{"formula": "α-cristobalite SiO2(101) slab bearing 4.9 single silanols (≡Si-OH) per square nanometer of surface", "case": "band of the Si-O stretch of OH bonded to Hf and Si (mixed with the torsion of OH bonded to Si; 2 modes per cell) at the reacting site before the step Hf-O-H* + AlMe3 → Hf-O-AlMe2* + CH4 (earlier: HfCl4 binds at O-H and loses Cl as HCl, then H2O replaces the grafted group's Cl with OH, releasing HCl (three times)), 1.6 nm² supercell", "xc": "r²SCAN+rVV10", "bond length averaged over the stretching bonds [Å]": 1.668, "interatomic force constant along the bond axis, from the Cartesian Hessian [eV/Å²]": 19.9, "assigned motion's contribution to the vibrational band [%]": 47}